DFT results

With RPBE//r2SCAN+rVV10, we obtain for the reaction H2O(g) → O(surface) + H2(g) on initially bare RuAl(110), after adsorbing 16.0 O per nm² (1.00 nm² cell) (remark: r2SCAN+rVV10 missed its lab check; a rebuilt layer, which a real surface needn't reach; r2SCAN+rVV10's magnetism here may be an artefact) an avg. reaction energy, zero to current coverage of -0.91 eV.
Calculations on the reaction MoO2Br2 → MoO2Br2* (in which the surface's Si-N bond parts) at a full inhibitor layer of acetic acid (bound by AcOH + NH2* → C2H3O2* + NH3; 4.3 per nm²) on amorphous Si3N4, surface groups: 4.3 NH2/nm² + 4.3 NH/nm² (slab cell with a surface area of 1.16 nm²) with HSE06-D3(BJ)//r2SCAN+rVV10 (remark: not checked against measurements; its edge-sharing tetrahedra may be unusually reactive; one patch of a glass that a learned potential made; the slab has a lower form) yield a transition-state energy referenced to the reactants at infinite separation of -0.20 eV, an activation barrier relative to the adsorbed state of 0.94 eV, an increase in TS energy caused by the inhibitor, relative to the uninhibited surface, each at its best site of 0.23 eV and a reaction energy to the adsorbed products, relative to the separated reactants of -1.14 eV.